Simulation summary

| Crystal | Symmetry | Case | Theory | Remark | Result |
|---|---|---|---|---|---|
| bare Cu(111) | - | band of the bend of CH bonded to two C and Cu (mixed with the C-C stretch of CH bonded to two C and Cu; the 4th highest in wavenumber of 8 such; 2 modes per cell) at the reacting site after the step RuCp2 → Ru(C5H5)* + C5H5*, 0.9 nm² cell | r²SCAN+rVV10 | such values missed their lab check in r2SCAN+rVV10; the product may have lower forms | harmonic wavenumber of the band's lowest mode 984 cm-1; harmonic wavenumber of the band's highest mode 1005 cm-1 |
| non-crystalline Ga-Zn oxide of metal composition Ga:Zn = 5:1 | - | O atom (bonded to 3 Ga; 3.03 Å from the defect) at an O vacancy holding one H (charge -1; as H on metal; the missing O was bonded to 3 Ga; nearest metals Ga at 1.5 Å, Ga at 1.5 Å, Ga at 1.8 Å, Ga at 3.3 Å and Ga at 3.5 Å) | r2SCAN | not checked against measurements; a learned potential made the glass; metals trap two of the electrons; without the cell's charged background, about 0.2 eV higher per unit of positive charge; with the core hole its sign may differ | initial-state O 1s binding-energy shift (relative to its element's mean in the defect-free film) 0.17 eV; initial-state O 1s binding-energy shift (relative to the same atom without the defect) -0.34 eV |
| monoclinic hafnium oxide | P2₁/c | La substituting for Hf adjacent to C substituting for O, 3-coordinate O site, mean O–Hf bond length 2.08 Å, spin-only moments 2 μB (charge +1) and 1 μB (charge 0), charge 0 in a higher-lying local minimum | HISS + one-dimensional multiphonon theory with HSE06 coupling | it has rearranged away from the named sites; one charge is never the lowest (negative U); other routes probably dominate; such values missed their lab check badly, and real capture can be far faster | direct multiphonon capture cross-section at 300 K (electron capture at charge +1) 1.1e-24 cm² |
| reaction Al(C2H5)2(hfac)* → Al(C2H5)2* + hfac* on Al/Cu-terminated η2-CuAl(001) (axes b < c < a) | - | hfac: hexafluoroacetylacetonate | harmonic transition-state theory on r²SCAN+rVV10//rev-vdW-DF2 | the same calculation in rev-vdW-DF2 missed its lab check on barriers; a lower path, on which other bonds change too, may exist; only an estimate, as no saddle converged | log10 of the forward rate constant in s⁻¹ (200 °C) -4.6; log10 of the forward rate constant in s⁻¹ (300 °C) -1.3; log10 of the forward rate constant in s⁻¹ (400 °C) 1.0; log10 of the backward rate constant in s⁻¹ (300 °C, per site at unit coverages) 5.1; log10 of the reaction probability per collision from the gas (300 °C) 0.0 |